| Formula | Case | Method | Remark | Result |
|---|---|---|---|---|
| hydroxylated m-ZrO2(-111), bridging OH coverage 4.5 nm⁻² | bis(cyclopentadienyl)dimethylhafnium adsorbed, 1.33 nm² cell | transition-state theory on r2SCAN+rVV10 | not checked against measurements; includes a rearrangement of the surface | Arrhenius activation energy of molecular desorption at 250 °C 0.95 eV; log10 of the desorption prefactor of the molecularly adsorbed species in s⁻¹ at 250 °C 18.0; 150 °C rate constant for desorption as the intact molecule, as log10(k/s⁻¹) 6.6; 250 °C rate constant for desorption as the intact molecule, as log10(k/s⁻¹) 8.8; 350 °C rate constant for desorption as the intact molecule, as log10(k/s⁻¹) 10.3; 450 °C rate constant for desorption as the intact molecule, as log10(k/s⁻¹) 11.3 |
| clean tungsten (110) surface | MoCl5 adsorbed on a full inhibitor layer of tris(dimethylamino)(methyl)silane (bound by SiMe(NMe2)3 → SiC5H15N2* + C2H6N*; 1.3 per nm²), less one molecule per cell,, 1.48 nm² cell | transition-state theory on optB88-vdW//r2SCAN+rVV10 | not checked against measurements; with estimated vibrations | Arrhenius activation energy of molecular desorption at 400 °C 6.25 eV; 250 °C rate constant for desorption as the intact molecule, as log10(k/s⁻¹) -41.6; 400 °C rate constant for desorption as the intact molecule, as log10(k/s⁻¹) -28.1; 550 °C rate constant for desorption as the intact molecule, as log10(k/s⁻¹) -19.6 |
| clean ruthenium (0001) surface | (cyclopentadienyl)tris(dimethylamido)hafnium adsorbed on a full inhibitor layer of benzaldehyde (bound by benzaldehyde → C7H5O* + ½ H2; 2.5 per nm²), less one molecule per cell,, 1.57 nm² cell | transition-state theory on r2SCAN+rVV10 | not checked against measurements; with estimated vibrations | Arrhenius activation energy of molecular desorption at 250 °C 1.09 eV; log10 of the desorption prefactor of the molecularly adsorbed species in s⁻¹ at 250 °C 19.1; 150 °C rate constant for desorption as the intact molecule, as log10(k/s⁻¹) 6.1; 250 °C rate constant for desorption as the intact molecule, as log10(k/s⁻¹) 8.6; 350 °C rate constant for desorption as the intact molecule, as log10(k/s⁻¹) 10.3 |
| amorphous SiO2 surface with an OH density of 4.1 nm⁻² | MoO2Br2 adsorbed on a full inhibitor layer of bis(dimethylamino)dimethylsilane (bound by SiMe2(NMe2)2 + H* → SiC4H12N* + C2H7N; 2.1 per nm²), less one molecule per cell,, 1.45 nm² cell | transition-state theory on r2SCAN+rVV10 | not checked against measurements; one patch of a glass that a learned potential made; the reference layer relaxed to a lower form; the slab has a lower form; with estimated vibrations | Arrhenius activation energy of molecular desorption at 400 °C 0.77 eV; log10 of the desorption prefactor of the molecularly adsorbed species in s⁻¹ at 400 °C 17.9; 250 °C rate constant for desorption as the intact molecule, as log10(k/s⁻¹) 10.4; 400 °C rate constant for desorption as the intact molecule, as log10(k/s⁻¹) 12.1; 550 °C rate constant for desorption as the intact molecule, as log10(k/s⁻¹) 13.1 |